{"formula": "V4Fe", "sg": "C2/m", "xc": "r2SCAN", "atomic volume [Å^3/atom]": 12.7}
{"formula": "monoclinic ordered W0.3125Mo0.6875", "sg": "Pm, monoclinic", "xc": "r2SCAN", "atomic volume [Å^3/atom]": 15.7}